ZnBeSe2 in Pmc2_1 was studied in r²SCAN, where its ΔEf equals -0.9 eV per atom. Within r²SCAN, MgSi in P2_1/m is found to have a ΔEf of 0.0 eV per atom. Ca3LaFe4O12 in Pm was studied in r2SCAN+U, where its ΔEf equals -2.4 eV per atom. La2MgSn8 in P4/mmm was studied in r²SCAN, where its ΔEf equals -0.4 eV per atom.